Calculated properties

HfZrSe2Te2 in C2/m (-1.6% biaxial strain in the (100) plane) was studied in rev-vdW-DF2, where its DOS within ~0.2 eV of E$_{F}$ equals 0.175 states/eV per atom.
Within DFT (PBEsol), MnAu2Ga in Fm-3m (+1.2% uniaxial strain along [110]) is found to have a net magnetization of 0.97 μB/atom.
Within DFT (PBEsol), Hf$_{2}$WSi$_{6}$ in C222 is found to have an average volume per atom of 14.8 Å³/atom.
MgBeSn$_{2}$As$_{4}$ in I$\bar{4}$ was studied in r2SCAN meta-GGA, where its lattice parameter along the a axis equals 5.809 angstrom, its unit-cell edge length c equals 11.77 angstrom, its calculated density equals 4.771 g cm⁻³ and its avg. NN distance r$_{NN}$ equals 2.414 angstrom.